According to DFT (PBE), AuInSTe (space group R3m, #160) (at 1.5 gigapascals) has a cell length a of 4.300 Å, a unit-cell edge length c of 21.26 Å, a density ρ of 6.900 g/cm^3, a mean nearest-neighbour (NN) spacing of 2.558 Å, a distance from tellurium to the closest atom in its first coordination shell of 2.846 Å and a longest Te bond length in the first coordination shell of 2.846 Å.